We ran r2SCAN with HSE06 band edges + a polaron self-interaction correction on a Mg atom occupying an Y lattice site in YAG (Y3Al5O12) (Ia-3d, no. 230) (remark: a charge may not be stable; such peaks were too low in GaN; this method missed its lab check on levels) and found that its PL peak position for radiative electron capture by the 0 charge state is 3.27 eV.